Computed values

Crystal & Space group & Case & Functional & V/N [A^3/atom] \\
\hline
GaBiO3 & C2/m, #12 & -0.8% uniaxial strain parallel to [001] & PBE+D4 & 13 \\